Al2Ga2PAs2Sb in P1 / r²SCANh / energy of mixing from Ga4PAs2Sb and Al4PAs2Sb in the I-4 structure 3.382 meV/atom